First-principles data

Task: estimate the HSE06 result for a C(O) center in monoclinic zirconia (O site with 3 Zr ligands, mean bond length 2.09 Å, net spin moment 1 μB when the charge is +3 and 2 μB when it is +2) (remark: it has rearranged away from the named sites; one charge is never the lowest (negative U); the spin is unsure; one vibration describes it poorly; such values missed their lab check).
Answer: Huang Rhys factor (charge +3, from the geometry of charge +2) 25, effective phonon energy (charge +3, along the +3/+2 configuration coordinate) 82 meV and effective phonon energy (charge +2, along the +3/+2 configuration coordinate) 33 meV

Task: estimate the r2SCAN result for C(O)-V(O) in beta-gallium oxide (3-fold Ga-coordinated O site (mean distance 1.91 Å) and 4-fold Ga-coordinated O site (mean distance 2.01 Å), total magnetic moment 0 μB for q = 0 and 1 μB for q = -1) (remark: one charge is never the lowest (negative U); one vibration describes it poorly; from an extrapolated curve; such values missed their lab check).
Answer: Huang Rhys factor (charge -1, from the geometry of charge 0) 120

Q: What does HSE06 give for a P(i) center in zinc blende indium phosphide (net spin moment: 0 μB for charge +1, 1 μB for charge 0) (remark: one vibration describes it poorly; such values missed their lab check)?
A: The Huang Rhys factor (charge +1, from the geometry of charge 0) is 56, the effective phonon energy (charge +1, along the +1/0 configuration coordinate) is 14 meV and the effective phonon energy (charge 0, along the +1/0 configuration coordinate) is 13 meV.

Task: estimate the HSE06 result for a C(O) center in rutile tin dioxide (net spin moment: 1 μB for charge +3, 0 μB for charge +2) (remark: it has rearranged away from the named sites; the same atoms are lower as another defect; one vibration describes it poorly; such values missed their lab check).
Answer: Huang Rhys factor (charge +3, from the geometry of charge +2) 44, effective phonon energy (charge +3, along the +3/+2 configuration coordinate) 49 meV and effective phonon energy (charge +2, along the +3/+2 configuration coordinate) 22 meV

Q: What does DD-r2SCAN give for a Co(La) center in hexagonal lanthanum oxide (total magnetic moment 3 μB for q = -1 and 2 μB for q = -2, metastable configuration at q = -2) (remark: it has rearranged away from the named sites; one vibration describes it poorly; from an extrapolated curve; such values missed their lab check)?
A: The Huang Rhys factor (charge -2, from the geometry of charge -1) is 71.

Task: estimate the HISS result for O(As)-V(As) in zinc blende gallium arsenide [F-43m] (total magnetic moment 1 μB for q = +1 and 0 μB for q = 0, metastable configuration at q = +1) (remark: one charge is never the lowest (negative U); one vibration describes it poorly; from an extrapolated curve; such values missed their lab check).
Answer: Huang Rhys factor (charge +1, from the geometry of charge 0) 64

Task: estimate the DD-r2SCAN result for C(Ge)-P(Ge) in diamond-cubic germanium [Fd-3m] (net spin moment: 0 μB for charge +1, 1 μB for charge 0) (remark: a lower electronic state was found; the pair isn't bound at some charges; one vibration describes it poorly; from an extrapolated curve; such values missed their lab check).
Answer: Huang Rhys factor (charge 0, from the geometry of charge +1) 33

Q: What does r2SCAN give for an As(O) center in bixbyite indium oxide [Ia-3] (total magnetic moment 0 μB for q = +5 and 1 μB for q = +4, metastable configuration at q = +5) (remark: it has rearranged away from the named sites; one charge is never the lowest (negative U); an unsure charge correction; one vibration describes it poorly; such values missed their lab check)?
A: The Huang Rhys factor (charge +5, from the geometry of charge +4) is 33, the effective phonon energy (charge +5, along the +5/+4 configuration coordinate) is 36 meV and the effective phonon energy (charge +4, along the +5/+4 configuration coordinate) is 29 meV.

Task: estimate the HSE06 result for Si on Al's site in α-Al2O3 [R-3c] (net spin 1 μB at charge -2 and 0 μB at charge -3) (remark: one vibration describes it poorly; such values missed their lab check).
Answer: Huang Rhys factor (charge -2, from the geometry of charge -3) 57, effective phonon energy (charge -2, along the -2/-3 configuration coordinate) 42 meV, Huang Rhys factor (charge -3, from the geometry of charge -2) 36, effective phonon energy (charge -3, along the -2/-3 configuration coordinate) 38 meV and emission width at 0 K (hole capture at charge -3) 0.61 eV

Task: estimate the DD-r2SCAN result for Al on Si's site next to interstitial F in α-quartz SiO2 [P3221] (net spin 0 μB at charge 0 and 1 μB at charge -1) (remark: the same atoms are lower as another defect; a lower electronic state was found; one vibration describes it poorly; such values missed their lab check).
Answer: Huang Rhys factor (charge 0, from the geometry of charge -1) 65, effective phonon energy (charge 0, along the 0/-1 configuration coordinate) 60 meV, Huang Rhys factor (charge -1, from the geometry of charge 0) 110 and effective phonon energy (charge -1, along the 0/-1 configuration coordinate) 48 meV

Q: What does r2SCAN give for Ge(Si)-P(Si) in β-silicon nitride (total magnetic moment 1 μB for q = 0 and 0 μB for q = -1, metastable configuration at q = 0) (remark: one charge is never the lowest (negative U); it has rearranged away from the named sites; one vibration describes it poorly; such values missed their lab check)?
A: The Huang Rhys factor (charge 0, from the geometry of charge -1) is 25, the effective phonon energy (charge 0, along the 0/-1 configuration coordinate) is 64 meV, the Huang Rhys factor (charge -1, from the geometry of charge 0) is 64, the effective phonon energy (charge -1, along the 0/-1 configuration coordinate) is 44 meV and the emission width at 0 K (hole capture at charge -1) is 0.43 eV.

Q: What does r2SCAN give for a P(O) center in wurtzite zinc oxide (net spin moment: 1 μB for charge +4, 0 μB for charge +3) (remark: it has rearranged away from the named sites; one charge is never the lowest (negative U); the same atoms are lower as another defect; an unsure charge correction; one vibration describes it poorly; one charge would lose its carrier to a band; such values missed their lab check)?
A: The Huang Rhys factor (charge +4, from the geometry of charge +3) is 65, the effective phonon energy (charge +4, along the +4/+3 configuration coordinate) is 11 meV, the Huang Rhys factor (charge +3, from the geometry of charge +4) is 45, the effective phonon energy (charge +3, along the +4/+3 configuration coordinate) is 17 meV and the emission width at 0 K (electron capture at charge +4) is 0.29 eV.

Task: estimate the HISS result for Ta(Hf)-H(i) in monoclinic hafnium oxide [P21/c] (total magnetic moment 1 μB for q = +1 and 0 μB for q = 0, metastable configuration at q = +1) (remark: one charge is never the lowest (negative U); a lower electronic state was found; one vibration describes it poorly; such values missed their lab check).
Answer: Huang Rhys factor (charge +1, from the geometry of charge 0) 29, effective phonon energy (charge +1, along the +1/0 configuration coordinate) 89 meV, Huang Rhys factor (charge 0, from the geometry of charge +1) 46 and effective phonon energy (charge 0, along the +1/0 configuration coordinate) 73 meV

Task: estimate the r2SCAN result for a H(i) center in cubic calcium fluoride (CaF2) [Fm-3m] (net spin moment: 0 μB for charge +1, 1 μB for charge 0) (remark: one charge is never the lowest (negative U); one vibration describes it poorly; such values missed their lab check).
Answer: Huang Rhys factor (charge +1, from the geometry of charge 0) 80, effective phonon energy (charge +1, along the +1/0 configuration coordinate) 69 meV and effective phonon energy (charge 0, along the +1/0 configuration coordinate) 41 meV

Q: What does r2SCAN give for N on O's site in cubic Sc2O3 [Ia-3] (net spin 0 μB at charge +1 and 1 μB at charge 0) (remark: a lower electronic state was found; one vibration describes it poorly; such values missed their lab check)?
A: The Huang Rhys factor (charge +1, from the geometry of charge 0) is 22, the effective phonon energy (charge +1, along the +1/0 configuration coordinate) is 71 meV, the Huang Rhys factor (charge 0, from the geometry of charge +1) is 75 and the effective phonon energy (charge 0, along the +1/0 configuration coordinate) is 45 meV.

Task: estimate the HISS result for a Co(Y) center in bixbyite yttrium oxide (Y site type: 6 × O at mean 2.28 Å, spin polarization 3 μB at q = -1 and 2 μB at q = -2, metastable minimum used for q = -1) (remark: one vibration describes it poorly; such values missed their lab check).
Answer: Huang Rhys factor (charge -1, from the geometry of charge -2) 60, effective phonon energy (charge -1, along the -1/-2 configuration coordinate) 23 meV, Huang Rhys factor (charge -2, from the geometry of charge -1) 67 and effective phonon energy (charge -2, along the -1/-2 configuration coordinate) 20 meV

Q: What does r2SCAN give for O(i)-O(i) in monoclinic IGZO (InGaZnO4) [P2/m] (ordered cation arrangement, net magnetization 1 μB (q = +1), 0 μB (q = 0)) (remark: one charge is never the lowest (negative U); the pair isn't bound at some charges; one vibration describes it poorly; one charge would lose its carrier to a band; from an extrapolated curve; such values missed their lab check)?
A: The Huang Rhys factor (charge +1, from the geometry of charge 0) is 24.

Q: What does DD-r2SCAN give for a N(O) center in hafnon (hafnium silicate) (net spin moment: 1 μB for charge +4, 2 μB for charge +3) (remark: it has rearranged away from the named sites; the same atoms are lower as another defect; one charge is never the lowest (negative U); the spin is unsure; one vibration describes it poorly; from an extrapolated curve; such values missed their lab check)?
A: The Huang Rhys factor (charge +4, from the geometry of charge +3) is 68.

Q: What does r2SCAN give for a vacancy of B in h-BN [P63/mmc] (net spin 2 μB at charge -1 and 1 μB at charge -2) (remark: one vibration describes it poorly; such values missed their lab check)?
A: The Huang Rhys factor (charge -1, from the geometry of charge -2) is 44, the effective phonon energy (charge -1, along the -1/-2 configuration coordinate) is 28 meV, the Huang Rhys factor (charge -2, from the geometry of charge -1) is 8.9, the effective phonon energy (charge -2, along the -1/-2 configuration coordinate) is 79 meV and the emission width at 0 K (hole capture at charge -2) is 0.38 eV.

Q: What does DD-r2SCAN give for a V(Sb) center in zinc blende gallium antimonide (net spin moment: 0 μB for charge +1, 1 μB for charge 0) (remark: one charge is never the lowest (negative U); one vibration describes it poorly; such values missed their lab check)?
A: The Huang Rhys factor (charge +1, from the geometry of charge 0) is 36, the effective phonon energy (charge +1, along the +1/0 configuration coordinate) is 10 meV, the Huang Rhys factor (charge 0, from the geometry of charge +1) is 32 and the effective phonon energy (charge 0, along the +1/0 configuration coordinate) is 10 meV.

Task: estimate the HISS result for P(C)-C(i) in 4H-silicon carbide [P63mc] (C site with quasi-cubic stacking, spin magnetic moments of 0 μB in the +3 charge state and 1 μB in the +2 charge state, with the +3 state in a metastable atomic configuration) (remark: it has rearranged away from the named sites; the pair isn't bound at some charges; one vibration describes it poorly; such values missed their lab check).
Answer: Huang Rhys factor (charge +3, from the geometry of charge +2) 18, effective phonon energy (charge +3, along the +3/+2 configuration coordinate) 48 meV, Huang Rhys factor (charge +2, from the geometry of charge +3) 12 and effective phonon energy (charge +2, along the +3/+2 configuration coordinate) 67 meV